First-principles data

| Crystal | Symmetry | System | Method | Result | observed |
|---|---|---|---|---|---|
| C30H28CuN8O6S2 | P-1 | - | r2SCAN+rVV10 | electron effective mass at 16° from [110] 16 m_0 | - |
| Sn<sub>2</sub>SCl<sub>2</sub> | P2<sub>1</sub>/m | - | r2SCAN+rVV10 shifted to the HSE06 gap | computed optical absorption onset relative to E<sub>g</sub> 0.49 eV; direct-transition absorption onset at α = 10 × 10⁴ cm⁻¹ 3.24 eV; direct-transition absorption coefficient α(589 nm) 0.00 per μm; η<sub>max</sub> of an ideal 0.5 μm thick solar cell (direct transitions only) 9.3 % | - |
| CaB<sub>9</sub>N | R-3m | - | r²SCAN | valence-band separation E<sub>v1</sub> − E<sub>v2</sub> 0.86 eV | - |
| GdZn12 | I4/mmm | - | r²SCAN | largest magnetic moment from the spin density integrated over an atomic sphere 7.14 μ_B | - |
| NpYCs<sub>2</sub>Se<sub>4</sub> | P2/m | - | r2SCAN+rVV10 shifted to the HSE06 gap | computed optical absorption onset relative to E<sub>g</sub> 0.02 eV; direct-transition absorption onset at α = 10 × 10⁴ cm⁻¹ 2.42 eV; direct-transition absorption coefficient α(589 nm) 6.3 per μm; η<sub>max</sub> of an ideal 0.5 μm thick solar cell (direct transitions only) 29.2 % | - |
| ZrTe<sub>2</sub> | C2/m | - | r2SCAN+rVV10 | ⟨V<sub>Bader</sub>⟩(Zr) 15.2 Å3; ⟨V<sub>Bader</sub>⟩(Te) 39.0 Å3 | - |
| Pd3VS4 | P-43m | - | r²SCAN | reflectivity (450 nm) 30 %; reflectivity (550 nm) 33 %; reflectivity (633 nm) 32 %; reflectivity (650 nm) 35 % | - |
| TlHg<sub>2</sub>Br | Cmcm | - | r2SCAN+rVV10 | reflectivity (450 nm) 55 %; reflectivity (550 nm) 47 %; reflectivity (633 nm) 39 %; reflectivity (650 nm) 38 % | - |
| NpBe<sub>2</sub>CsCl<sub>8</sub> | R-3 | - | r2SCAN+rVV10 shifted to the HSE06 gap | RI at 589 nm (polarization ⊥ c) 1.72; refractive index n<sub>c</sub> at 589 nm 1.74 | - |
| anti-Th3P4-type Nd<sub>4</sub>Sb<sub>3</sub> | - | - | r2SCAN+rVV10 | imaginary part of the dielectric constant due to interband transitions at 3 eV 11; imaginary part of the dielectric constant due to interband transitions at 5 eV 9.9 | - |
| CrRb<sub>2</sub>BrCl<sub>3</sub> | Aea2 | - | r2SCAN+U+rVV10 | energy above the convex hull 2 meV/atom; mass density 3.29 g cm⁻³ | CrRb2BrCl3 (phase not stated): density 3.26 g/cm³ |
| Al<sub>3</sub>PdSc<sub>2</sub> | R-3m | - | r²SCAN | lightness (L*) 79; a* coordinate in CIELAB color space -1; b* coordinate in CIELAB colour space 10; chroma (C*<sub>ab</sub>) 10 | - |
| Ti<sub>3</sub>ZrC<sub>2</sub>Sb<sub>2</sub> | P3m1 | - | r²SCAN | shear modulus 51.7 GPa; modulus of elasticity in tension 139 GPa; Poisson's ratio 0.34; mass density 6.65 g cm⁻³; bulk modulus (K) 144 GPa; universal anisotropy 2.8 | - |
| Sn<sub>3</sub>PtLa | P2<sub>1</sub>/m | Mössbauer hyperfine parameters of 119Sn | r²SCAN | average Mössbauer isomer shift (IS) referenced to CaSnO<sub>3</sub> or SnO<sub>2</sub> 2.12 mm/s | - |
| CuCaBaGeSi<sub>2</sub> | Fmmm | - | r²SCAN | absolute value of eQV_zz/h at the calcium nucleus 0.574 MHz; highest zero-field quadrupole resonance frequency of the Ca nuclei 0.122 MHz; electric field gradient V<sub>zz</sub> at Cu 5.22 ×10²¹ V/m²; asymmetry parameter of the electric field gradient at Cu 0.58; absolute value of eQV_zz/h at the copper nucleus 27.8 MHz; highest zero-field quadrupole resonance frequency of the Cu nuclei 14.6 MHz | - |
| Ir<sub>3</sub>Ca<sub>2</sub>Ge | R-3m | - | r²SCAN | absolute value of eQV_zz/h at the germanium nucleus 24.5 MHz; highest zero-field quadrupole resonance frequency of the Ge nuclei 4.09 MHz | - |
| Zn<sub>3</sub>Au<sub>3</sub>Ti<sub>2</sub> | R3m | - | r²SCAN | imaginary part of the dielectric constant due to interband transitions at 0.5 eV 58; imaginary part of the dielectric constant due to interband transitions at 0.75 eV 40; imaginary part of the dielectric constant due to interband transitions at 1 eV 43; imaginary part of the dielectric constant due to interband transitions at 1.25 eV 30; imaginary part of the dielectric constant due to interband transitions at 1.5 eV 20; imaginary part of the dielectric constant due to interband transitions at 2 eV 11 | - |
| Al<sub>3</sub>AgY<sub>2</sub> | Cm | - | r²SCAN | magnetization M 0.09 μB per atom | - |
| Ga<sub>3</sub>Zn<sub>4</sub>Ag | C2/m | - | r²SCAN | imaginary part of the dielectric constant due to interband transitions at 3 eV 11; imaginary part of the dielectric constant due to interband transitions at 5 eV 2.4 | - |
| NpY<sub>2</sub>Rb<sub>2</sub>Se<sub>6</sub> | C2/m | - | r2SCAN+rVV10 | shear modulus 19.2 GPa; modulus of elasticity in tension 48.2 GPa; Poisson's ratio 0.25; mass density 4.90 g cm⁻³; bulk modulus (K) 31.5 GPa; universal anisotropy 0.85 | - |
| Pa<sub>2</sub>LiRbS<sub>5</sub> | I4/mcm | - | r²SCAN | energy above the convex hull 0.0 meV/atom; cohesive energy 5.16 eV atom⁻¹; mass density 5.72 g cm⁻³; DFT+SOC formation energy -1.848 eV atom⁻¹ | - |
| BaSi6ON8 | Imm2 | - | r²SCAN | absolute value of eQV_zz/h at the oxygen nucleus 5.05 MHz; highest zero-field quadrupole resonance frequency of the O nuclei 1.45 MHz | - |
| ordered Ba<sub>0.5</sub>Sr<sub>2.5</sub>As<sub>2</sub> | C2/m | - | r2SCAN+rVV10 | band gap pressure coefficient -124 meV/GPa; computed band gap volume deformation potential 3.92 eV; computed a<sub>V</sub> (lowest direct gap) -0.32 eV; bulk modulus (K) 31.7 GPa | - |
| Cr3S4 | Fd-3m | - | r²SCAN | 3d-projected local density of states at the Fermi level per eV per chromium atom 0.48; 3p-projected local density of states at the Fermi level per eV per sulfur atom 0.19 | - |
| CuMg2IrO6 | P1 | - | r²SCAN | second-order elastic constant C<sub>11</sub> 286 GPa; second-order elastic constant C<sub>12</sub> 127 GPa; second-order elastic constant C<sub>13</sub> 113 GPa; second-order elastic constant C<sub>22</sub> 244 GPa; second-order elastic constant C<sub>23</sub> 95.2 GPa; second-order elastic constant C<sub>33</sub> 239 GPa | - |
| ReBa<sub>2</sub>NaN<sub>4</sub> | P2<sub>1</sub>/m | - | r²SCAN | hole effective mass along b 3.9 m_0; effective mass of holes at 18° to the c-axis 8.5 m_0; hole effective mass at 18° from the a* axis 11 m_0 | - |
| RhNiMgSb | F-43m | - | r²SCAN | electron occupation of the 5p subshell per antimony atom 3.8; barycentre of the filled part of the Sb 5p band referenced to the Fermi energy -4.93 eV | - |
| Pd<sub>5</sub>Hf<sub>4</sub>Ca | P4/mmm | - | r²SCAN | DOS at the Fermi level (SOC included) 0.80 per eV per atom | - |
| NdRuSn3 | Pm-3n | - | r²SCAN | V/N 23.2 Å³/atom | - |
| BiSnLa<sub>4</sub>N | Cmcm | - | r2SCAN+rVV10 | ⟨V<sub>Bader</sub>⟩(La) 25.5 Å3; ⟨V<sub>Bader</sub>⟩(Sn) 46.7 Å3; ⟨V<sub>Bader</sub>⟩(Bi) 47.3 Å3; ⟨V<sub>Bader</sub>⟩(N) 15.4 Å3 | - |
| Y4InTe3 | Cmmm | - | r2SCAN+rVV10 | ⟨ε<sub>2</sub>^inter⟩ (800–2500 nm) 15 | - |
| Ba2CdPuS5 | Cmc21 | - | r2SCAN+rVV10 shifted to the HSE06 gap | computed optical absorption onset relative to E<sub>g</sub> 0.13 eV; direct-transition absorption onset at α = 10 × 10⁴ cm⁻¹ 2.67 eV; direct-transition absorption coefficient α(589 nm) 9.0 per μm; η<sub>max</sub> of an ideal 0.5 μm thick solar cell (direct transitions only) 27.0 % | - |